First-principles data

β-Si3N4 [P63/m], Ti substitutional on Si (Ti_Si), charge -1, spin 1/2, about Cs symmetry, nucleus: Si with 4 N at 1.67 to 1.74 Å, 3.13 Å from the atom with the most spin / r2SCAN on HSE06 geometries (remark: the isotropic part lacks core polarization) / ²⁹Si Fermi contact term -19.8 MHz / anisotropic ²⁹Si hyperfine constant b (A∥ = a + 2b) -1.26 MHz
cubic Co [Fm-3m], migration of the O interstitial, ferromagnetically ordered / RPBE + harmonic transition-state theory (remark: this method missed its lab check on diffusivities) / log10 diffusivity (m²/s, T = 100 °C) -18.6 / log10 diffusivity (m²/s, T = 400 °C) -13.2 / log10 diffusivity (m²/s, T = 800 °C) -10.7 / activation energy for diffusion from the Arrhenius slope at 400 °C 0.91 eV / log₁₀ of the diffusivity prefactor in m²/s at 400 °C -6.4
amorphous In-Ga-Zn oxide (In:Ga:Zn = 10:1:1), In atom (bonded to 5 O at 2.10 to 2.18 Å) (the 3rd highest in coupling of 3 such), defect-free, quenched sample 2 / LAK on r2SCAN geometries (remark: such values missed their lab check, which had only other elements; a learned potential made the glass) / ¹¹⁵In C_Q 158 MHz
an adlayer of SiH on Si-terminated Mo5Si3(110), 1.01 nm² cell / optB88-vdW//rev-vdW-DF2 (remark: not checked against measurements; lies above a mixture of thinner and denser layers in rev-vdW-DF2) / average formation energy per adsorbate at a coverage of 4.0 nm⁻², relative to gas-phase SiH4 and H2 -0.38 eV
clean (0001) surface of ruthenium, reaction Ta(NMe2)5 → C10H29N5Ta* + H* (by C-H scission; Ta(NMe2)5 = pentakis(dimethylamido)tantalum) at a full inhibitor layer of acetic acid (bound by AcOH → C2H3O2* + ½ H2; 7.6 per nm²), 1.57 nm² supercell, gas pressure 10 Pa / transition-state theory on r2SCAN+rVV10 (remark: not checked against measurements; from a constrained structure, not a true saddle; the final products' energy is unknown; the inhibitors move aside, over an unknown barrier; with estimated vibrations) / log10(r_net / s⁻¹) per site at 150 °C, competing reactions neglected -53.4 / log10(r_net / s⁻¹) per site at 250 °C, competing reactions neglected -44.4 / log10(r_net / s⁻¹) per site at 350 °C, competing reactions neglected -38.3
GaAs [F-43m], interstitial H at the As core of the 90° Shockley partial, Burgers vector 1/6⟨112⟩, line along ⟨110⟩, glide plane (111), core structure: glide set, with the double-period reconstruction, one defect per 16.0 Å of line / DFT (r2SCAN) (remark: not checked against measurements; includes the potential of a charged line, which depends on the cell) / ε(-1/-3) − E_VBM,bulk at the core 0.69 eV
hexagonal TaN [P-6m2], in the WC structure / DFT (r2SCAN) / Bader charge of N (on the site beside 6 Ta) -1.64 e / Bader charge of Ta (on the site beside 6 N) 1.64 e
gas-phase reaction PdCl2(tmeda) → PdCl(tmeda) + Cl, tmeda: tetramethylethylenediamine / CCSD(T)//PBE0-D3(BJ) (remark: not checked against measurements) / bond-breaking enthalpy at 298 K 333.0 kJ mol⁻¹
CH4 on Si-terminated Mo3Si(110) / detailed balance with unit sticking on r2SCAN+rVV10//rev-vdW-DF2 (remark: the same calculation in rev-vdW-DF2 missed its lab check on binding energies) / log10 of the desorption rate constant in s⁻¹ at 200 °C 10.9 / log10 of the desorption rate constant in s⁻¹ at 300 °C 11.0 / log10 of the desorption rate constant in s⁻¹ at 400 °C 11.1
SiHF2-H + CH3CO3H reaction (Si–H oxidation, aqueous), stepwise oxidation mechanism, 3 additional explicit waters, etchant concentration 1 mol/L / ωB97M-V/SMD//B3LYP-D4 (remark: this method missed its lab check) / ΔG_RC relative to isolated reactants (T = 25 °C) 26.5 kJ mol⁻¹ / ΔG at 25 °C from the separated reactants to the first transition state (Si–O bond formation with hydrogen transfer) 28.2 kJ mol⁻¹ / Gibbs free energy of the intermediate (adduct) relative to the separated reactants at 25 °C 27.0 kJ mol⁻¹ / free energy of the second transition state (H–O bond forming, Si–H and O–O bonds breaking, hydrogen transfer) with respect to the isolated reactants at 25 °C 79.0 kJ mol⁻¹ / ΔG of the product complex vs. separated reactants (25 °C) -439.9 kJ mol⁻¹
C atom in an interstitial site at the Σ5 (310) symmetric tilt grain boundary with tilt axis [001] in L12 Al3Sc, solute concentration at the boundary of 1 atom/1.06 nm² / RPBE (remark: not checked against measurements) / Rice-Wang strengthening energy per solute atom (positive = strengthening, negative = embrittling), solute in its most stable site on either fracture surface -0.07 eV
tetragonal Pt2Si [I4/mmm], Pt self-interstitial (Pt_i), interstitial void site, not a split interstitial, lowest-energy configuration found / PBEsol + dilute-defect thermodynamics (remark: not checked against measurements) / E_f^eff (300 °C, stoichiometric) 2.48 eV / effective formation energy at 300 °C with 0.2 at.% excess Pt 1.83 eV / effective formation energy at 300 °C with 0.2 at.% excess Si 3.40 eV